Calculated properties

formula & space group & system & method & result \\
\hline
ZrAgZnC2 & I-4m2 & at 3 GPa & MACE-MPA-0 (machine-learned potential) & volume 18.4 Å³ per atom \\
titanium vanadium oxide (TiVO$_4$) & I$\bar{4}$m2 & ε$_{biax}$ = +1.2% in the (001) plane & r2SCAN & net magnetic moment 0.17 μB per atom \\
Li5PS4Cl2 & Amm2 & -0.75% uniaxial strain along [010] & TPSS & theoretical smallest direct gap 3.039 eV \\
Mn2SiB & Pmn21 & - & MACE-MPA-0 (machine-learned potential) & shear modulus (Hill average) 85.55 GPa; Young's modulus (Hill average) 221.0 GPa; Poisson's ratio (Hill average) 0.292; longitudinal speed of sound in a polycrystal 6.904 km/s; transverse speed of sound in a polycrystal 3.744 km/s; elastic Debye temperature 575.0 K \\